{"formula": "4H-SiC", "case": "P-vacancy pair (PSi–VC), 4H polytype, charge +1, on the C site with 4 Si at 1.88 to 1.90 Å and the Si site with 4 C at 1.89 to 1.90 Å, atom: P with 3 C at 1.86 Å, part of the defect", "xc": "HSE06 ΔSCF on r2SCAN geometries", "remark": "such values missed their lab check, which had only other elements", "P 2p core-level shift with respect to P_Si in the +1 charge state [eV]": -2.03}
{"formula": "GaP", "case": "Ga interstitial (Ga(i)), charge +1, atom: P with 5 Ga at 2.37 to 2.75 Å, 2.8 Å from the defect", "xc": "PBEsol ΔSCF on r2SCAN geometries", "remark": "such values missed their lab check, which had only other elements", "P 2p core-electron binding energy shift (ΔCEBE) relative to the pristine lattice [eV]": 0.37}